Task: estimate the r²SCAN+D3(BJ) result for neutral V$_\text{Ti}$ in rhombohedral TiTa$_{2}$Nb$_{3}$C$_{3}$ [R3] (36 atoms per supercell).
Answer: electronic DOS in a window of about ±0.4 eV centered on the Fermi energy 0.521 states/eV per atom

Task: estimate the HSE result for tetragonal Zr$_{2}$RuGa$_{8}$ [P4/mmm].
Answer: electronic DOS in a window of about ±0.4 eV centered on the Fermi energy 0.323 states/eV per atom

Q: What does r²SCAN give for Y3Cu4Ga4 [Immm]?
A: The electronic DOS in a window of about ±0.4 eV centered on the Fermi energy is 0.569 states/eV per atom.

Task: estimate the r²SCAN+rVV10 result for neutral V$_\text{Fe}$ (site 2 of 4) in Th2Zn17-type Y$_{2}$Fe$_{17}$N$_{3}$ (44 atoms per supercell).
Answer: electronic DOS in a window of about ±0.4 eV centered on the Fermi energy 0.514 states/eV per atom, spin polarization ratio near the Fermi energy -25.77 %, net spin magnetisation per cell 86 μB and largest on-site spin moment 3.002 μB

Task: estimate the BEEF-vdW result for tetragonal FeZn$_{2}$ [I4$_{1}$/amd].
Answer: electronic DOS in a window of about ±0.4 eV centered on the Fermi energy 0.592 states/eV per atom, spin polarization ratio near the Fermi energy -46.62 % and largest on-site spin moment 2.259 μB

Q: What does r²SCAN give for tetragonal AgAl$_{2}$Te$_{4}$ [P$\bar{4}$2m]?
A: The electronic DOS in a window of about ±0.4 eV centered on the Fermi energy is 0.409 states/eV per atom.

Task: estimate the r²SCAN result for triclinic TiCoNi$_{4}$Al$_{4}$ [P1].
Answer: electronic DOS in a window of about ±0.4 eV centered on the Fermi energy 0.534 states/eV per atom

Q: What does mBEEF give for Al$_\text{Mg}$ in orthorhombic MgYRh [Pnma] (on 1 of 8 sublattice sites)?
A: The electronic DOS in a window of about ±0.4 eV centered on the Fermi energy is 0.506 states/eV per atom.

Q: What does HISS give for Hf$_\text{Zr}$ in trigonal ZrTa$_{2}$SiC$_{4}$ [P3m1] (on 1 of 4 sublattice sites)?
A: The electronic DOS in a window of about ±0.4 eV centered on the Fermi energy is 0.329 states/eV per atom.

Q: What does TM give for Au$_\text{Pd}$ in rhombohedral Sc$_{4}$RhPd$_{2}$In [R$\bar{3}$m] (on 1 of 8 sublattice sites)?
A: The electronic DOS in a window of about ±0.4 eV centered on the Fermi energy is 0.657 states/eV per atom.

Task: estimate the OFR2 result for neutral O$_\text{i}$ in orthorhombic RuIrO$_{4}$ [Cmmm] (24 atoms per supercell).
Answer: electronic DOS in a window of about ±0.4 eV centered on the Fermi energy 0.524 states/eV per atom

Q: What does r²SCAN-L give for monoclinic Ta$_{5}$NbC$_{3}$Se$_{6}$ [Cm]?
A: The electronic DOS in a window of about ±0.4 eV centered on the Fermi energy is 0.238 states/eV per atom.

Task: estimate the r²SCAN-L result for a neutral La-on-Au antisite in Ca3LaAu4 [Im-3m] (32-atom cell).
Answer: electronic DOS in a window of about ±0.4 eV centered on the Fermi energy 0.684 states/eV per atom

Q: What does r²SCAN+D3(BJ)-ATM give for neutral Zr$_\text{V}$ in a sheet of Zr$_{2}$VSe$_{6}$ (36 atoms per supercell)?
A: The electronic DOS in a window of about ±0.4 eV centered on the Fermi energy is 0.259 states/eV per atom, the spin polarization ratio near the Fermi energy is 73.59 %, the net spin magnetisation per cell is 3.412 μB and the largest on-site spin moment is 1.358 μB.

Task: estimate the r²SCAN result for S substituting for O in CuO [P42/mmc] (1 in 16) (remark: doubtful: a missing or small moment may come from starting with too little spin, or none).
Answer: electronic DOS in a window of about ±0.4 eV centered on the Fermi energy 0.547 states/eV per atom

Q: What does GGA-PBEsol give for a neutral N-on-C antisite (next to 6 Nb) in Nb6WC2N5 [P1] (28-atom cell)?
A: The electronic DOS in a window of about ±0.4 eV centered on the Fermi energy is 0.248 states/eV per atom.

Task: estimate the r²SCAN+rVV10 result for Co2WGe2 [Fmmm].
Answer: electronic DOS in a window of about ±0.4 eV centered on the Fermi energy 0.734 states/eV per atom

Task: estimate the vdW-DF2 result for hexagonal MgAg$_{6}$Al [P$\bar{6}$m2] (remark: doubtful).
Answer: electronic DOS in a window of about ±0.4 eV centered on the Fermi energy 0.317 states/eV per atom

Q: What does r²SCAN give for neutral Hf$_\text{Zr}$ in tetragonal Hf$_{4}$ZrN$_{4}$ [I4/m] (36 atoms per supercell)?
A: The electronic DOS in a window of about ±0.4 eV centered on the Fermi energy is 0.372 states/eV per atom.

Q: What does vdW-DF-cx give for neutral V$_\text{Co}$ (next to 12 Co) in tetragonal Co$_{4}$Cu [I4/mmm] (25 atoms per supercell)?
A: The electronic DOS in a window of about ±0.4 eV centered on the Fermi energy is 1.196 states/eV per atom, the spin polarization ratio near the Fermi energy is -65.73 %, the net spin magnetisation per cell is 30.71 μB and the largest on-site spin moment is 1.677 μB.

Task: estimate the HISS result for a neutral N vacancy in MgSc3N [Pm-3m] (35-atom cell).
Answer: electronic DOS in a window of about ±0.4 eV centered on the Fermi energy 0.391 states/eV per atom

Task: estimate the HSE12s result for hexagonal BaAg$_{2}$Ga$_{3}$ [P6/mmm].
Answer: electronic DOS in a window of about ±0.4 eV centered on the Fermi energy 0.348 states/eV per atom

Q: What does HSE give for neutral Sc$_\text{Y}$ in cubic YScAgIn [F$\bar{4}$3m] (32 atoms per supercell)?
A: The electronic DOS in a window of about ±0.4 eV centered on the Fermi energy is 0.530 states/eV per atom.

Task: estimate the r²SCAN result for neutral B$_\text{i}$ in tetragonal Mg$_{8}$In [I4/mmm] (27 atoms per supercell).
Answer: electronic DOS in a window of about ±0.4 eV centered on the Fermi energy 0.338 states/eV per atom

Task: estimate the GGA-PBEsol result for MnFe2Pt8 [C2/m].
Answer: electronic DOS in a window of about ±0.4 eV centered on the Fermi energy 0.969 states/eV per atom, spin polarization ratio near the Fermi energy -3.59 %, Voigt–Reuss–Hill shear modulus 90.49 GPa, Young's modulus (Voigt–Reuss–Hill average) 241.2 GPa, largest on-site spin moment 3.655 μB and Poisson's ratio (Voigt–Reuss–Hill average) 0.333

Q: What does OFR2 give for Se substituting for N (next to 1 Hf and 5 Ti) in HfTi2VN4 [P4mm] (1 in 16)?
A: The electronic DOS in a window of about ±0.4 eV centered on the Fermi energy is 0.466 states/eV per atom, the spin polarization ratio near the Fermi energy is 20.94 %, the net spin magnetisation per cell is 6.536 μB and the largest on-site spin moment is 1.498 μB.

Task: estimate the GGA-PBEsol result for monoclinic Ir$_{4}$Co [C2/m] (remark: doubtful: it relaxed to a cell whose proportions differ from the given one's by over 8%).
Answer: electronic DOS in a window of about ±0.4 eV centered on the Fermi energy 1.133 states/eV per atom, spin polarization ratio near the Fermi energy -0.47 % and largest on-site spin moment 1.036 μB

Task: estimate the HSE result for orthorhombic VMoGe$_{4}$ [Cmme].
Answer: electronic DOS in a window of about ±0.4 eV centered on the Fermi energy 0.294 states/eV per atom, Voigt–Reuss–Hill shear modulus 133.4 GPa, Young's modulus (Voigt–Reuss–Hill average) 318.0 GPa, Poisson's ratio (Voigt–Reuss–Hill average) 0.191, v$_{L}$ (polycrystal) 6.486 km/s and polycrystalline shear wave velocity 4.007 km/s

Q: What does r²SCAN+D3(BJ)-ATM give for As substituting for V in B2 VRu [Pm-3m] (1 in 16)?
A: The electronic DOS in a window of about ±0.4 eV centered on the Fermi energy is 0.954 states/eV per atom, the spin polarization ratio near the Fermi energy is 55.49 %, the net spin magnetisation per cell is 11.22 μB and the largest on-site spin moment is 1.090 μB.

Q: What does r²SCAN give for As$_\text{Si}$ (site 3 of 3) in orthorhombic Y$_{2}$Ir$_{3}$PtSi$_{4}$ [C222] (on 1 of 12 sublattice sites)?
A: The electronic DOS in a window of about ±0.4 eV centered on the Fermi energy is 0.409 states/eV per atom.

Q: What does HSE give for Zn$_\text{Pt}$ in tetragonal PtPdAgGa [P4mm] (dopant: Zn, 25%)?
A: The electronic DOS in a window of about ±0.4 eV centered on the Fermi energy is 0.271 states/eV per atom.

Task: estimate the HSE result for tetragonal RuCuAl$_{4}$ [I4/mmm].
Answer: electronic DOS in a window of about ±0.4 eV centered on the Fermi energy 0.379 states/eV per atom